According to r2SCAN+rVV10, Cs2BaUSe4 [P2/m] has an energy above hull (E_hull) of 0.0 meV atom⁻¹, a cohesive energy per atom of 4.35 eV/atom, a ρ of 5.44 g cm⁻³ and a formation enthalpy with spin-orbit coupling of -1.778 eV/atom.